## gaseous HfI(NMe2), name: (dimethylamido)iodohafnium
binary-encounter-Bethe (BEB) theory on Hartree-Fock orbitals with an ωB97M-V threshold results
remark: not checked against measurements
total ionization cross section at an incident electron energy of 8 eV: 0.562 Å²
total ionization cross section at an incident electron energy of 10 eV: 1.47 Å²
total ionization cross section at an incident electron energy of 12 eV: 3.19 Å²

## gaseous SnH2Et, name: ethyldihydridotin
binary-encounter-Bethe (BEB) theory on G0W0 levels//ωB97X-D3(BJ) results
remark: not checked against measurements
total ionization cross section at an incident electron energy of 8 eV: 0.00295 Å²
total ionization cross section at an incident electron energy of 10 eV: 0.369 Å²
total ionization cross section at an incident electron energy of 12 eV: 1.05 Å²
total ionization cross section at an incident electron energy of 15 eV: 2.60 Å²
total ionization cross section at an incident electron energy of 20 eV: 5.46 Å²
total ionization cross section at an incident electron energy of 30 eV: 9.09 Å²